Fe1 Ni1 [R-3m, no. 166], (10-10) surface, 5.7 Å film; r2SCAN; work function Φ: 4.57 eV
C1 Hf2 N2 Ti1 [P-3m1, no. 164]; PBE; D(E) averaged from about 0.2 eV below to about 0.2 eV above EF: 0.345 states/eV per atom; G_VRH: 174.6 GPa; Hill-averaged Young's modulus: 426.0 GPa; elastic tensor component C11: 483.1 GPa; elastic tensor component C12: 133.8 GPa; elastic tensor component C13: 144.8 GPa